Calculated properties

PET-OMAD-S (machine-learned potential) run on ZnHgS2 (space group Pmn21), -1.5% biaxial strain in the (001) plane finished: minimum optical phonon frequency ω_min at the Γ point (imaginary modes negative) = 18.36 cm^-1
r²SCAN run on Ag5Pd (space group No. 155) finished: minimum optical phonon frequency ω_min at the Γ point (imaginary modes negative) = 70.51 cm^-1
optPBE-vdW run on LaAuN (space group No. 129) finished: minimum optical phonon frequency ω_min at the Γ point (imaginary modes negative) = 66.93 cm^-1
PBEsol run on K2HfH6 (space group No. 189), +1.5% equibiaxial strain in (0001), other strain components zero finished: minimum optical phonon frequency ω_min at the Γ point (imaginary modes negative) = 79.29 cm^-1, average electronic part of the relative permittivity = 3.812, long-wavelength refractive index n_∞ averaged over polarisation directions = 1.952, birefringence Δn (n_e − n_o) = 0.183
r2SCAN+rVV10 run on SrPb2O2Br2 (space group C2/m), on the lattice of SrPb2O2Cl2 finished: minimum optical phonon frequency ω_min at the Γ point (imaginary modes negative) = 39.44 cm^-1
r²SCAN run on SiO2 (space group No. 72) finished: minimum optical phonon frequency ω_min at the Γ point (imaginary modes negative) = -45.15 cm^-1, average electronic part of the relative permittivity = 2.344, long-wavelength refractive index n_∞ averaged over polarisation directions = 1.531 [expt.: SiO2 (amorphous): electronic permittivity = 2.25; SiO2 (amorphous, silica glass): refractive index = 1.459 (fibre)]
PET-OMat-S (machine-learned potential) run on TiCoGe (space group No. 189), (0001) in-plane biaxial strain of +1.2% finished: minimum optical phonon frequency ω_min at the Γ point (imaginary modes negative) = 13.45 cm^-1
PBEsol run on CuZnAl4 (space group No. 141) finished: minimum optical phonon frequency ω_min at the Γ point (imaginary modes negative) = 132.1 cm^-1, e-ph resistivity at 300 K (I ∥ ab) = 7.104 μΩ-cm, e-ph resistivity at 300 K (I ∥ c) = 6.646 μΩ-cm, electron-phonon interaction constant lambda = 0.301, 300 K electron mean free path = 18.99 nm